Simulation summary

1. SSeZr, sheet, bilayer, parallel stacking, S over Se: PBE+D3(BJ) calculated smallest direct gap 1.148 eV